DFT results

r²SCAN+rVV10 gives the barium antimonide Ba₅Sb₄ (No. 64) a magnetic moment of 0.00 μB per atom.
DFT (PBE) gives intermetallic Y₃In (No. 221) (without spin polarization) a calculated density of 5.50 g/cm³, an E_coh of 4.00 eV atom⁻¹ and a density of states at the Fermi energy of 1.54 per eV per atom.
DFT (r2SCAN) predicts that the zinc hafnium fluoride ZnHfF₆ (No. 84) has a mean atomic volume of 11.1 A^3/atom.
DFT (r2SCAN) gives LiMnAs (F-43m) a computed Eg of 1.21 eV.
DFT (r2SCAN) predicts that intermetallic ThMnCoGa₂ (No. 44) has an E_form of -0.38 eV atom⁻¹.
DFT (PBE) gives half-Heusler YNiBi (F-43m) a calculated density of 8.65 g/cm³, a decomposition energy ΔEd (compound minus competing phases) of -64 meV/atom and an E_coh of 4.52 eV atom⁻¹.
DFT (r2SCAN) gives SrScO(BO₃) (No. 62) a calculated density of 3.93 g/cm³, a decomposition energy ΔEd (compound minus competing phases) of 31 meV/atom and an E_coh of 6.65 eV atom⁻¹.
DFT (r2SCAN) gives the vanadium nickel boride V₂Ni₂₁B₆ (No. 225) a calculated density of 8.40 g/cm³, a decomposition energy ΔEd (compound minus competing phases) of 6 meV/atom, an E_coh of 5.24 eV atom⁻¹ and a density of states at the Fermi energy of 0.71 per eV per atom.